Computed values

orthorhombic Y4Au3Ge [Pmm2] / r²SCAN / rms Fermi velocity 4.07 10⁵ m/s / a-axis plasma frequency 4.15 eV / plasma frequency ωp along b 2.79 eV / plasma frequency ωp along c 1.18 eV
ZrNi4P2 [P42/mnm] / linear response in r2SCAN / electron-phonon coupling parameter λel-ph 0.43
orthorhombic Zr2Be2Hg [Cmmm] / r²SCAN / formation energy -0.3 eV per atom
orthorhombic Sr2Mg5Ag5 [Pmmm] / r²SCAN / calculated bandgap 0.0 eV
monoclinic Cu2Ga2TeS3 [C2] / perturbation theory (r2SCAN) / AMSET input high-frequency relative permittivity 8.6
hexagonal Mg2Zr3O8 (10-12) [P63mc] / r²SCAN / surface energy per unit area 1.3 J/m^2
tetragonal SrMg2Ga2N4 [P4/m] / r2SCAN, of the electrons alone, at long wavelengths / birefringence magnitude 0.017 / index of refraction (n) 2.344
zinc-blende CdSe (110) / r²SCAN / surface energy per unit area 0.4 J/m^2
rock-salt NbC [Fm-3m] / anisotropic Eliashberg theory in r2SCAN / Tc (anisotropic Eliashberg, r2SCAN) 16.8 K [experiment: superconducting temperature = 11.6 K (NaCl type)]
KTi4Se8 [R-3m] / r2SCAN+rVV10 / magnetic moment per atom 0.0 μB/atom
rhombohedral TaNb2C2 [R-3m] / r2SCAN, intrinsic part, bands filled at 300 K / σSH (r2SCAN, spin ∥ spin current) 69 ħ/e S/cm / spin Hall conductivity (r2SCAN) -337 ħ/e S/cm
rhombohedral NaZr3N4 [R-3m] / r²SCAN / modulus of rigidity 102 GPa / Young's modulus 253 GPa
hexagonal GaHf3N2 [P63/mmc] / r²SCAN / width of the energy window where the principal components of Re ε differ in sign 0.00 eV / C* 6 / CIE 1976 lightness (L*) 83 / color coordinate a* -5 / colour coordinate b* 4 / lowest principal plasma energy 2.99 eV
orthorhombic ZnGaAlO4 (001) [Imma] / r²SCAN / IP 6.6 eV
MgHgSn2P4 [I-4] / r²SCAN / formation energy -0.2 eV per atom
orthorhombic Y3AlS6 (110) [Cmc21] / r2SCAN+rVV10 / surface energy per unit area 0.8 J/m^2